crystal	case	theory	remark	result
bare TiN(100)	reaction Mo(NtBu)2(NMe2)2 → Mo(NtBu)2(NMe2)* + NMe2* (Mo(NtBu)2(NMe2)2 = bis(tert-butylimido)bis(dimethylamido)molybdenum) at a full inhibitor layer of bis(dimethylamino)dimethylsilane (bound by SiMe2(NMe2)2 → SiC4H12N* + C2H6N*; 1.1 per nm²), 1.78 nm² cell, gas at 10 Pa	transition-state theory on optB88-vdW//r2SCAN+rVV10	not checked against measurements; with estimated vibrations	kB T² d ln k/dT for the reaction from the adsorbed state at 250 °C 1.37 eV; decadic logarithm of the rate coefficient in s⁻¹ for reaction out of the adsorbed state at 250 °C -4.6; lg(rf / s⁻¹) per site, reverse reaction excluded, T = 250 °C -11.0
a-Ta2O5 slab with 4.7 surface OH per nm²	reaction O-H* + HfCl4 → O-HfCl3* + HCl at a full inhibitor layer of acetic acid (bound by AcOH + OH* → C2H3O2* + H2O; 3.9 per nm²), less one molecule per cell,, 1.27 nm² slab cell, gas phase at 10 Pa	transition-state theory on ωB97M-V//r2SCAN+rVV10	not checked against measurements; one patch of a glass that a learned potential made; the slab has a lower form; with estimated vibrations	kB T² d ln k/dT for the reaction from the adsorbed state at 250 °C 0.64 eV; decadic logarithm of the rate coefficient in s⁻¹ for reaction out of the adsorbed state at 250 °C 7.0; lg of the reactive collision probability at the surface at 250 °C 0.0
Ru (0001), bare	reaction HfCl4 → HfCl3* + Cl* at a full inhibitor layer of methanethiol (bound by MeSH → CH3S* + ½ H2; 6.3 per nm²), 1.57 nm² slab cell, gas phase at 10 Pa	transition-state theory on r2SCAN+rVV10	not checked against measurements; an unconfirmed saddle; with estimated vibrations	kB T² d ln k/dT for the reaction from the adsorbed state at 250 °C 0.70 eV; lg(A/s⁻¹) for the forward reaction of the adsorbed reactant, T = 250 °C 13.1; decadic logarithm of the rate coefficient in s⁻¹ for reaction out of the adsorbed state at 250 °C 6.4; log10(k_−1/s⁻¹) for the reverse step at 250 °C 9.7; lg(rf / s⁻¹) per site, reverse reaction excluded, T = 250 °C 3.8
Cu (111), bare	reaction Hf(NMe2)4 → C8H23HfN4* + H* (by C-H scission; Hf(NMe2)4 = tetrakis(dimethylamido)hafnium) at a full inhibitor layer of (dimethylamino)dimethyl(octyl)silane (bound by SiMe2(nOct)(NMe2) → SiC12H28N* + ½ H2; 1.3 per nm²), 1.48 nm² slab cell, gas phase at 10 Pa	transition-state theory on optB88-vdW//r2SCAN+rVV10	not checked against measurements; an unconfirmed saddle; the inhibitors move aside, over an unknown barrier; with estimated vibrations	kB T² d ln k/dT for the reaction from the adsorbed state at 250 °C 1.27 eV; decadic logarithm of the rate coefficient in s⁻¹ for reaction out of the adsorbed state at 250 °C -2.3; lg of the reactive collision probability at the surface at 250 °C -15.0
amorphous SiO2 dried to 1.4 free OH per nm², with strained Si atoms exposed	reaction AsH3 → AsH2* + H* (with the H going to the surface's O, opening one of the surface's Si-O bonds), 1.45 nm² slab cell, gas phase at 10 Pa	transition-state theory on rev-vdW-DF2//r2SCAN+rVV10	this method missed its lab check on sticking probabilities; one patch of a glass that a learned potential made; the slab has a lower form	kB T² d ln k/dT for the reaction from the adsorbed state at 250 °C 0.95 eV; decadic logarithm of the rate coefficient in s⁻¹ for reaction out of the adsorbed state at 250 °C 3.3; log10(k_−1/s⁻¹) for the reverse step at 250 °C -4.0; lg of the reactive collision probability at the surface at 250 °C -9.7
clean a-HfO2 surface	reaction [C2H6N]* + MoCl5 → Cl* + [C2H6N]MoCl4* at a full inhibitor layer of (dimethylamino)trimethylsilane (bound by SiMe3(NMe2) → SiC3H9* + C2H6N*; 0.8 per nm²), 1.19 nm² slab cell, gas phase at 10 Pa	transition-state theory on rev-vdW-DF2//r2SCAN+rVV10	not checked against measurements; from a constrained structure, not a true saddle; one patch of a glass that a learned potential made; the true top may be higher; with estimated vibrations	kB T² d ln k/dT for the reaction from the adsorbed state at 400 °C 1.79 eV; decadic logarithm of the rate coefficient in s⁻¹ for reaction out of the adsorbed state at 400 °C -0.2; log10(k_−1/s⁻¹) for the reverse step at 400 °C -1.7; lg of the reactive collision probability at the surface at 400 °C 0.0
W (110), bare	reaction Ta(NMe2)5 → Ta(NMe2)4* + NMe2* (Ta(NMe2)5 = pentakis(dimethylamido)tantalum) at a full inhibitor layer of (dimethylamino)trimethylsilane (bound by SiMe3(NMe2) → SiC5H14N* + ½ H2; 2.0 per nm²), less one molecule per cell,, 1.48 nm² slab cell, gas phase at 10 Pa	transition-state theory on r2SCAN+rVV10	not checked against measurements; its electronic state is in doubt; the top may be a constrained point on the way into the layer; with estimated vibrations	kB T² d ln k/dT for the reaction from the adsorbed state at 250 °C 0.94 eV; lg(A/s⁻¹) for the forward reaction of the adsorbed reactant, T = 250 °C 9.6; decadic logarithm of the rate coefficient in s⁻¹ for reaction out of the adsorbed state at 250 °C 0.6; lg(rf / s⁻¹) per site, reverse reaction excluded, T = 250 °C -3.2
a-Al2O3 slab with 7.2 surface OH per nm²	reaction O-H* + WF6 → O-WF5* + HF at a full inhibitor layer of bis(dimethylamino)dimethylsilane (bound by SiMe2(NMe2)2 + H* → SiC4H12N* + C2H7N; 1.8 per nm²), less one molecule per cell,, 1.11 nm² slab cell, gas phase at 10 Pa	transition-state theory on r2SCAN+rVV10	not checked against measurements; one patch of a glass that a learned potential made; the slab has a lower form; with estimated vibrations	kB T² d ln k/dT for the reaction from the adsorbed state at 400 °C 0.76 eV; lg(A/s⁻¹) for the forward reaction of the adsorbed reactant, T = 400 °C 13.3; decadic logarithm of the rate coefficient in s⁻¹ for reaction out of the adsorbed state at 400 °C 7.6; lg of the reactive collision probability at the surface at 400 °C -2.4
Cu2O(100) with 5.6 bridging OH per nm² (a model of copper's native oxide)	reaction O-H* + HfCp2Cl2 → O-Hf(C5H5)2Cl* + HCl (HfCp2Cl2 = dichlorobis(cyclopentadienyl)hafnium), 1.43 nm² cell, gas at 10 Pa	transition-state theory on optB88-vdW//r2SCAN+rVV10	r2SCAN+rVV10 missed its lab check on sticking probabilities	kB T² d ln k/dT for the reaction from the adsorbed state at 250 °C 0.49 eV; decadic logarithm of the rate coefficient in s⁻¹ for reaction out of the adsorbed state at 250 °C 8.1; log10(k_−1/s⁻¹) for the reverse step at 250 °C 10.8; lg of the reactive collision probability at the surface at 250 °C -0.3
H/Si(100)-(2×1) at one H per dimer atom	reaction Si-H* + BCl3 → Si-Cl* + BHCl2, 1.18 nm² slab cell, gas phase at 10 Pa	transition-state theory on r2SCAN+rVV10	this method missed its lab check on sticking probabilities	kB T² d ln k/dT for the reaction from the adsorbed state at 250 °C 0.63 eV; lg(A/s⁻¹) for the forward reaction of the adsorbed reactant, T = 250 °C 11.6; decadic logarithm of the rate coefficient in s⁻¹ for reaction out of the adsorbed state at 250 °C 5.5; log10(k_−1/s⁻¹) for the reverse step at 250 °C 5.7; lg of the reactive collision probability at the surface at 250 °C -8.4
Co (0001), bare	reaction Ru(EtCp)2 → C14H17Ru* + H* (by C-H scission; Ru(EtCp)2 = bis(ethylcyclopentadienyl)ruthenium) at a full inhibitor layer of aniline (bound by aniline → C6H6N* + ½ H2; 2.0 per nm²), less one molecule per cell,, 1.47 nm² slab cell, gas phase at 10 Pa	transition-state theory on r2SCAN+rVV10	not checked against measurements; an unconfirmed saddle; with estimated vibrations	kB T² d ln k/dT for the reaction from the adsorbed state at 250 °C 0.40 eV; lg(A/s⁻¹) for the forward reaction of the adsorbed reactant, T = 250 °C 13.1; decadic logarithm of the rate coefficient in s⁻¹ for reaction out of the adsorbed state at 250 °C 9.3; log10(k_−1/s⁻¹) for the reverse step at 250 °C 3.3; lg of the reactive collision probability at the surface at 250 °C 0.0
a-Si3N4 with 4.3 NH2/nm² and 4.3 NH/nm²	reaction N-H* + Si3H8 → N-SiH2(SiH3)* + SiH4, 1.16 nm² slab cell, gas phase at 10 Pa	transition-state theory on optB88-vdW//r2SCAN+rVV10	r2SCAN+rVV10 missed its lab check on sticking probabilities; its edge-sharing tetrahedra may be unusually reactive; one patch of a glass that a learned potential made; other bonds change too; the saddle may be that of another motion; the slab has a lower form	kB T² d ln k/dT for the reaction from the adsorbed state at 250 °C 1.13 eV; decadic logarithm of the rate coefficient in s⁻¹ for reaction out of the adsorbed state at 250 °C 1.7; log10(k_−1/s⁻¹) for the reverse step at 250 °C -4.8; lg of the reactive collision probability at the surface at 250 °C -9.7
Mo (110), bare	reaction Mo(NMe2)4 → C8H23MoN4* + H* (by C-H scission; Mo(NMe2)4 = tetrakis(dimethylamido)molybdenum) at a full inhibitor layer of acetylacetone (enol) (bound by Hacac → C5H7O2* + ½ H2; 3.3 per nm²), less one molecule per cell,, 1.54 nm² slab cell, gas phase at 10 Pa	transition-state theory on optB88-vdW//r2SCAN+rVV10	not checked against measurements; an unconfirmed saddle; with estimated vibrations	kB T² d ln k/dT for the reaction from the adsorbed state at 250 °C 0.90 eV; decadic logarithm of the rate coefficient in s⁻¹ for reaction out of the adsorbed state at 250 °C 0.7; log10(k_−1/s⁻¹) for the reverse step at 250 °C 3.3; lg of the reactive collision probability at the surface at 250 °C -8.2
a-InGaZnO4 slab with 6.9 surface OH per nm²	reaction HfCl4 → HfCl3* + Cl* at a full inhibitor layer of butanethiol (bound by BuSH + OH* → C4H9S* + H2O; 5.2 per nm²), less one molecule per cell,, 1.16 nm² slab cell, gas phase at 10 Pa	transition-state theory on r2SCAN+rVV10	not checked against measurements; from a constrained structure, not a true saddle; one patch of a glass that a learned potential made; the slab has a lower form; the top may be a constrained point on the way into the layer; with estimated vibrations	kB T² d ln k/dT for the reaction from the adsorbed state at 250 °C 0.73 eV; lg(A/s⁻¹) for the forward reaction of the adsorbed reactant, T = 250 °C 14.6; decadic logarithm of the rate coefficient in s⁻¹ for reaction out of the adsorbed state at 250 °C 7.5; log10(k_−1/s⁻¹) for the reverse step at 250 °C -2.7; lg of the reactive collision probability at the surface at 250 °C -2.1
hydroxylated m-ZrO2(-111) slab carrying 4.5 bridging OH per nm²	reaction Ru(dmbd)(CO)3 → RuC9H10O3* (in which its C bonds to the surface's O; Ru(dmbd)(CO)3 = tricarbonyl(2,3-dimethylbutadiene)ruthenium), 1.33 nm² slab cell, gas phase at 10 Pa	transition-state theory on r2SCAN+rVV10	this method missed its lab check on sticking probabilities; with estimated vibrations	kB T² d ln k/dT for the reaction from the adsorbed state at 250 °C 0.85 eV; lg(A/s⁻¹) for the forward reaction of the adsorbed reactant, T = 250 °C 10.7; decadic logarithm of the rate coefficient in s⁻¹ for reaction out of the adsorbed state at 250 °C 2.6; log10(k_−1/s⁻¹) for the reverse step at 250 °C 5.4; lg(rf / s⁻¹) per site, reverse reaction excluded, T = 250 °C -3.2
amorphous Si2N2O (1.7 NH2/nm², 3.4 OH/nm², 3.4 NH/nm²)	reaction O-H* + SiCl4 → O-SiCl3* + HCl, 1.18 nm² slab cell, gas phase at 10 Pa	transition-state theory on r2SCAN+rVV10	this method missed its lab check on sticking probabilities; its edge-sharing tetrahedra may be unusually reactive; one patch of a glass that a learned potential made; the slab has a lower form; with estimated vibrations	kB T² d ln k/dT for the reaction from the adsorbed state at 250 °C 0.46 eV; lg(A/s⁻¹) for the forward reaction of the adsorbed reactant, T = 250 °C 11.1; decadic logarithm of the rate coefficient in s⁻¹ for reaction out of the adsorbed state at 250 °C 6.7; log10(k_−1/s⁻¹) for the reverse step at 250 °C 5.8; lg of the reactive collision probability at the surface at 250 °C -5.8
a-TiO2 slab with 4.1 surface OH per nm²	reaction O-[C3H9Si]* + MoCl5 → O-MoCl4* + [C3H9Si]Cl at a full inhibitor layer of (dimethylamino)trimethylsilane (bound by SiMe3(NMe2) + H* → SiC3H9* + C2H7N; 3.4 per nm²), less one molecule per cell,, 1.46 nm² slab cell, gas phase at 10 Pa	transition-state theory on HSE06-D3(BJ)//r2SCAN+rVV10	not checked against measurements; from a constrained structure, not a true saddle; one patch of a glass that a learned potential made; the true top may be higher; with estimated vibrations	kB T² d ln k/dT for the reaction from the adsorbed state at 400 °C 0.14 eV; decadic logarithm of the rate coefficient in s⁻¹ for reaction out of the adsorbed state at 400 °C 12.2; log10(k_−1/s⁻¹) for the reverse step at 400 °C 9.5; lg of the reactive collision probability at the surface at 400 °C -0.1
AlN(0001), with NH2 on three in four of the top Al atoms and NH3 on the rest	reaction N-H* + HfCp(NMe2)3 → N-Hf(C5H5)(NMe2)2* + HNMe2 (HfCp(NMe2)3 = (cyclopentadienyl)tris(dimethylamido)hafnium), 1.00 nm² cell, gas at 10 Pa	transition-state theory on rev-vdW-DF2//r2SCAN+rVV10	this method missed its lab check on sticking probabilities; an upper limit; the polar slab has an unscreened field; the product isn't quite the equation's	kB T² d ln k/dT for the reaction from the adsorbed state at 250 °C 2.08 eV; decadic logarithm of the rate coefficient in s⁻¹ for reaction out of the adsorbed state at 250 °C -9.1; lg of the reactive collision probability at the surface at 250 °C -22.9
amorphous MoO3 with 4.1 OH per nm² (a model of molybdenum's native oxide)	reaction Ru(tmm)(CO)3 → Ru(tmm)(CO)2* + CO (Ru(tmm)(CO)3 = tricarbonyl(trimethylenemethane)ruthenium) at a full inhibitor layer of 3-hexyne (bound by hexyne + H* → C6H11*; 2.7 per nm²), 1.46 nm² cell, gas at 10 Pa	transition-state theory on rev-vdW-DF2//r2SCAN+rVV10	not checked against measurements; an unconfirmed saddle; one patch of a glass that a learned potential made; with estimated vibrations	kB T² d ln k/dT for the reaction from the adsorbed state at 250 °C 1.98 eV; decadic logarithm of the rate coefficient in s⁻¹ for reaction out of the adsorbed state at 250 °C -5.6; log10(k_−1/s⁻¹) for the reverse step at 250 °C 10.6; lg of the reactive collision probability at the surface at 250 °C -19.7
Pt (111), bare	reaction HfCl4 → HfCl3* + Cl*, 1.07 nm² slab cell, gas phase at 10 Pa	transition-state theory on r2SCAN+rVV10	this method missed its lab check on sticking probabilities; its electronic state is in doubt	kB T² d ln k/dT for the reaction from the adsorbed state at 250 °C 0.32 eV; lg(A/s⁻¹) for the forward reaction of the adsorbed reactant, T = 250 °C 13.0; decadic logarithm of the rate coefficient in s⁻¹ for reaction out of the adsorbed state at 250 °C 9.9; log10(k_−1/s⁻¹) for the reverse step at 250 °C 9.1; lg(rf / s⁻¹) per site, reverse reaction excluded, T = 250 °C 4.1
Ru(0001) surface covered by disordered RuO2 with 3.8 OH/nm² (Ru native-oxide model)	reaction HfCl4 → HfCl3* + Cl* at a full inhibitor layer of bis(dimethylamino)dimethylsilane (bound by SiMe2(NMe2)2 + H* → SiC4H12N* + C2H7N; 1.9 per nm²), less one molecule per cell,, 1.57 nm² slab cell, gas phase at 10 Pa	transition-state theory on r2SCAN+rVV10	not checked against measurements; one patch of a glass that a learned potential made; with estimated vibrations	kB T² d ln k/dT for the reaction from the adsorbed state at 250 °C 0.06 eV; lg(A/s⁻¹) for the forward reaction of the adsorbed reactant, T = 250 °C 13.1; decadic logarithm of the rate coefficient in s⁻¹ for reaction out of the adsorbed state at 250 °C 12.6; log10(k_−1/s⁻¹) for the reverse step at 250 °C 3.4; lg of the reactive collision probability at the surface at 250 °C 0.0